We ran r2SCAN+rVV10 on rescaled rev-vdW-DF2 geometries on Rh substituted for one Si atom in the top plane of the Si-terminated hexagonal MoSi2(10-11) surface (remark: the same calculation in rev-vdW-DF2 missed its lab check on pure metals) and found that its formation energy of substitutional Rh on the Si site (referenced to the elemental solids) is 0.85 eV and its ΔE_seg (this site minus the equivalent site at 4.5 Å depth) is -0.72 eV.

We ran BEEF-vdW on rescaled rev-vdW-DF2 geometries on Pt_Ta in ε-TaN(10-11) (N termination, site depth 0.9 Å) (remark: the same calculation in rev-vdW-DF2 missed its lab check on pure metals; a host atom moved far off its site) and found that its formation energy of substitutional Pt on the Ta site (referenced to the elemental solids) is 1.90 eV and its ΔE_seg (this site minus the equivalent site at 3.3 Å depth) is -1.91 eV.